Computed values

S on O's site next to interstitial Cu in monoclinic HfO2 (space group P21/c) was studied in HSE06 (remark: a level of S_O–Cu_i may be missing; shallow levels aren't counted), where its minimum stable defect charge q equals -1 e.
Within HSE06, the tantalum-strontium pair (Ta_Hf–Sr_Hf) in ordered Hf0.5Zr0.5O2 (space group Pc) (an ordered alloy) (remark: Sr_Hf–Ta_Hf(-6) can rearrange into a lower defect; some electrons of Sr_Hf–Ta_Hf(-6) may be the host's own; Sr_Hf–Ta_Hf(-6) may not be converged; shallow levels aren't counted) is found to have a minimum stable defect charge q of -6 e.